Computed values

[DFT (r2SCAN)] CaIn(PO4)2 [C2/m]: B/G = 1.95
[DFT (r2SCAN)] MnPt₅Si [P4/mmm, no. 123]: minimum unscreened plasma energy over polarizations = 5.29 eV, energy of the lowest-lying plasmon = 23.84 eV
[r2SCAN+rVV10] PtSe₂ monolayer contacted by 1T-TaSe₂: ΔE_vac on adding the sheet = -0.021 eV
[r2SCAN + spin-orbit coupling] YFe₂B₆ [Immm, no. 71]: magnetic anisotropy constant K = 0.13 MJ/m³, magnetic anisotropy energy (MAE) = 0.033 meV per magnetic atom